DFT results

the product complex of the gas-phase protolysis TaH3Cp2 + PH3 → TaH3(PH2)Cp + CpH, singlet by r2SCAN-D4//ωB97X-D3(BJ) (remark: not checked against measurements) => relative enthalpy ΔH at 298 K (isolated reactants taken as zero) 147.7 kJ/mol
protolytic elimination of HCl from Ru(OH)Cl3 + H2O to form Ru(OH)2Cl2 in the gas phase by ωB97M-V//ωB97X-D3(BJ) (remark: this method missed its lab check on transition metals' reaction enthalpies) => 298 K reaction enthalpy 10.3 kJ/mol, Gibbs free energy of reaction at 100 °C and 1 bar 16.1 kJ/mol, Gibbs free energy of reaction at 200 °C and 1 bar 17.3 kJ/mol, Gibbs free energy of reaction at 300 °C and 1 bar 18.5 kJ/mol, Gibbs free energy of reaction at 400 °C and 1 bar 19.6 kJ/mol
α-cristobalite SiO2 (101) with silanol number αOH = 4.9 nm⁻² (single silanols), W atom (in Cl2H2O2W; bonded to 2 O and 2 Cl, and to 2 O of the surface) of the adsorbed product of the step O-WCl3(OH)* + H2O → O-WCl2(OH)2* + HCl (earlier: WCl5 binds at O-H and loses Cl as HCl, then H2O replaces the grafted group's Cl with OH, releasing HCl), adsorbed at an areal density of 0.61/nm² by HSE06 ΔSCF on r2SCAN+rVV10 geometries (remark: not checked against measurements; the product may have lower forms; about the mean of a spin-split line; less sure for a transition metal in a compound) => EB(W 4f7/2) − EB(W 4f7/2 of W bonded to 6 F in gas-phase WF6) -5.04 eV
the reaction CH3C(CH2)(CH3)NH2* → CH3C(CH)(CH3)NH2* + H* on Co(0001) by optB88-vdW//rev-vdW-DF2 (remark: the same calculation in rev-vdW-DF2 missed its lab check) => reaction barrier measured from the adsorbed reactant 0.46 eV
alpha-quartz GeO2, Si_Ge–Si_Ge complex, charge 0, C1 symmetry, local vibrational mode: the 4th highest of 16 by r²SCAN (remark: its lab check passed, but had no case like this; may lie within the host's longitudinal optical band) => ν_harm 1028 cm^-1, harmonic LVM frequency (²⁸Si → ³⁰Si at both defect Si atoms) 1021 cm^-1
amorphous In-Ga-Zn-O (In:Ga:Zn = 4:1:1), O atom (bonded to 3 In and 1 Ga; 3.15 Å from the defect) at an O vacancy (charge +2; the missing O was bonded to 2 In and 1 Ga; nearest metals In at 2.5 Å, Ga at 2.6 Å, In at 2.6 Å, In at 3.2 Å and In at 3.5 Å) by r²SCAN (remark: such values missed their lab check; a learned potential made the glass; the sign means little, as η is near 1) => ¹⁷O quadrupole coupling constant (C_Q) -2.41 MHz, η (EFG) 1
Zn-doped polar orthorhombic ZrO2 (Pca2₁) with Zn on 3.12% of cation sites and charge-compensating vacancies on 1.56% of O sites, film orientation (111), biaxial strain -2%, one Zr31ZnO63 SQS, switching path: uniform, polar ↔ spacer layer swap by HSE06 on r2SCAN+rVV10 geometries (remark: not checked against measurements) => polarization reversal barrier 32.5 meV per formula unit
Br-exchanged β-Si3N4(10-10) (initially 4.5 NH2 and 4.5 NH per nm², 4.5 NH2 per nm² replaced by Br), surface unit cell of 1.32 nm² by HSE06//r2SCAN+rVV10 => surface-modification-induced change in vacuum level relative to the electrostatic potential at the slab center 1.68 eV
w-AlN, W_Al, charge 0, spin 3/2, about Cs symmetry, nucleus: Al with 4 N at 1.88 to 1.90 Å, 3.2 Å from the atom with the most spin by DD-PBE0 on HSE06 geometries (remark: the ground state is unsure) => ²⁷Al nuclear quadrupole coupling constant (NQCC) -0.89 MHz, Voronoi spin population of the atom 0.010 electrons
elementary step NH2(ads) + O(ads) → NH(ads) + OH(ads) on η2-CuAl(001) (Al/Cu termination, axes b < c < a) by rev-vdW-DF2 (remark: not checked against measurements) => ΔrE for separately adsorbed species 0.78 eV
cubic BAs [F-43m], Li interstitial at the As-core 30° Shockley partial dislocation, Burgers vector 1/6⟨112⟩, line along ⟨110⟩, glide plane (111), core structure: glide set, with its core atoms paired along the line, one defect per 13.5 Å of line by HSE06 on r2SCAN geometries (remark: not checked against measurements; includes the potential of a charged line, which depends on the cell) => Fermi level above the bulk VBM at which the defect at the core changes between charge states +1 and -1 0.53 eV
amorphous In-Ga-Zn-O (In:Ga:Zn = 3:1:1), hydroxyl's O at interstitial H (charge +1) by r2SCAN with half a core hole (remark: such values missed their lab check; a learned potential made the glass; some sites aren't minima in HSE06; some sites include a lasting rearrangement of the glass) => O K-edge XAS onset energy averaged over 32 sites (at a cross section of 0.25 Mb, broadened by 1 eV, aligned to the experimental ZnO peak) 533.34 eV, photon energy at which the O K-edge absorption cross-section rises to 0.25 Mb (lowest of 32 sites, 1 eV broadening, calibrated on the experimental ZnO peak) 532.51 eV, maximum O K-edge absorption onset over 32 sites (cross-section threshold 0.25 Mb, 1 eV broadening, calibrated to the measured ZnO peak) 534.13 eV, 1σ scatter of the O K-edge XAS onset over 32 sites 0.44 eV, average O K-edge NEXAFS onset energy (5 sites each bonded to 2 In and 1 Zn, 0.25 Mb cross-section criterion, 1 eV broadening, aligned using the experimental ZnO peak) 533.32 eV, 13-site average of the K-shell photoabsorption threshold Eth of O in 3-fold In coordination (0.25 Mb crossing, 1 eV smearing, calibrated to the experimental ZnO peak position) 533.24 eV
In-on-Si substitutional defect near the amorphous SiO2/amorphous InGaZnO4 heterointerface, z = 5.5 Å into a-SiO2 (z = 0 at interface 1), bonding neighbors: 4 O by HSE06 (remark: one site in one model; this method missed its lab check) => A_iso(17O) of the atom with the highest spin population, q = 0 -49.6 MHz
monoclinic HfO2 [P2_1/c], Ta_Hf–Lu_Hf complex, charge -1, spin 1/2, about C1 symmetry, nucleus: Lu with 7 O at 2.15 to 2.35 Å, part of the defect, 3.3 Å from the atom with the most spin by HSE06 (remark: the isotropic part lacks core polarization) => ¹⁷⁵Lu hyperfine eigenvalue with the smallest magnitude 11.9 MHz, principal ¹⁷⁵Lu hyperfine value (middle in size) 12.6 MHz, principal ¹⁷⁵Lu hyperfine value (largest in size) 14.3 MHz
zincblende GaAs, W_Ga, zero net charge, N↑ − N↓ = 1 by HSE06 (partly with r2SCAN force constants) + T-matrix and Boltzmann transport (remark: the same calculation in r2SCAN missed its lab check; leaves out scattering by the defect's spin or reorientation; from a small supercell, whose images affect the defect strongly; the force constants are rough) => defect concentration for a 10% reduction in lattice thermal conductivity at room temperature 1.3e+19 cm^-3, defect concentration for a 50% reduction in lattice thermal conductivity at room temperature 1.8e+20 cm^-3
Ti dissolved interstitially in low-k organosilicate glass (SiCOH) with two CH3 groups for every three Si, q = +2, midgap Fermi level, mean over the most stable site in each supercell by r²SCAN (remark: not checked against measurements; the glass is a bond-switching model) => solution energy relative to bulk Ti 1.93 eV, solution energy relative to an isolated Ti atom -2.72 eV